Simulation summary

Calculations on Hf$_{4}$MnRu$_{3}$ (Pmmm) with r2SCAN meta-GGA yield a magnetization M of 0.0 μ_B/atom.

With r2SCAN+rVV10, we obtain for Ag$_{2}$Sn$_{3}$Se$_{4}$ (C2/m) an elastic stiffness constant C$_{46}$ of 17.0 GPa.

With r2SCAN meta-GGA, we obtain for LaAu$_{2}$Ga$_{2}$ (I4/mmm) a L* value of 80, an a* value of -5, a yellowness (b*) of 12 and a C* value in CIELAB color space of 13.

With r2SCAN+U, we obtain for CuNi$_{3}$O$_{6}$ (Cmmm) an unscreened Drude ħω_p of 1.61 eV, a lowest of the three principal unscreened plasma energies of 0.54 eV, an energy of the lowest-lying plasmon of 8.64 eV, a total solar absorptance of an opaque surface of 58 %, a visible transmittance T$_{vis}$ at a film thickness of 10 nm of 39 % and a hyperbolic window width of 0.00 eV.

With r2SCAN meta-GGA, we obtain for BaZnIn$_{2}$Ge (Imm2) an E$_{form}$ of -0.4 eV atom⁻¹.

Calculations on HfRhPtIn (I$\bar{4}$m2) with r2SCAN meta-GGA yield a n(In 5s) per atom summed over filled states of 1.1, an occupied In 5s band centre relative to E$_{F}$ of -7.12 eV, a n(In 5p) per atom summed over filled states of 2.4 and an occupied In 5p band centre relative to E$_{F}$ of -3.96 eV.

With r2SCAN meta-GGA, we obtain for MgPd2Bi (Fm-3m) a Re(ε) at 633 nm of 0.98 and a dielectric loss factor ε″ at 633 nm wavelength of 22.

With r2SCAN meta-GGA, we obtain for Mg$_{8}$AuSn$_{2}$ (Immm) an imaginary part of the interband dielectric function at 3 eV of 13 and an imaginary part of the interband dielectric function at 5 eV of 2.0.

Calculations on Na3Sc3UTe8 (R-3m) with r2SCAN+rVV10 yield an E$_{form}$ of -1.3 eV atom⁻¹.

When Li2CO3 (C2/c) is measured, the refractive index is 1.43 (monoclinic, at 589 nm, lower of two listed values). Calculations on zabuyelite (Li2CO3) (C2/c) with r2SCAN shifted to the HSE06 gap yield a long-wavelength refractive index of 1.54, a high-frequency dielectric constant ε$_{∞}$ of 2.37, a real refractive index (589 nm) of 1.55, an optical birefringence (λ → ∞) of 0.168, a double refraction for 589 nm light of 0.177 and a V$_{d}$ of 70.

With r2SCAN meta-GGA, we obtain for Cs$_{3}$Re$_{2}$SF$_{10}$ (I4/mmm) an electric field gradient V$_{zz}$ at Re of -23.2 ×10²¹ V/m², an asymmetry parameter of the electric field gradient at Re of 0.00, an unsigned quadrupole coupling constant (QCC) of Re of 1090 MHz, a highest ν$_{NQR}$(Re) of 327 MHz, an electric field gradient V$_{zz}$ at S of -4.01 ×10²¹ V/m² and an asymmetry parameter of the electric field gradient at S of 0.00.

Calculations on Cs$_{3}$K$_{2}$AgBi$_{2}$ (R$\bar{3}$m) with r2SCAN+rVV10 yield a n(Bi 6s) per atom summed over filled states of 1.8, a bismuth 6s band centre (filled states only, valence band top at zero) of -9.36 eV, a n(Bi 6p) per atom summed over filled states of 4.6 and a bismuth 6p band centre (filled states only, valence band top at zero) of -0.62 eV.